DFT results

compound; space group; system; functional; result
Ti8Li3O16; No. 115; +1.5% axial strain in the [001] direction; DFT (PBEsol); "D(E) averaged from about 0.4 eV below to about 0.4 eV above EF 0.288 states/eV per atom; ΔE vs. the undeformed cell 0.960 meV/atom; uniaxial stress σ (positive in tension) 1.986 GPa"
Ti3MgSr4O10; No. 8; -; DFT (PBEsol); ΔHf -2.97 eV per atom
Ni10HfCa; No. 191; -; DFT (PBEsol); ΔHf -0.19 eV per atom
NbKSe3; No. 160; -; r2SCAN meta-GGA; ΔHf -0.97 eV per atom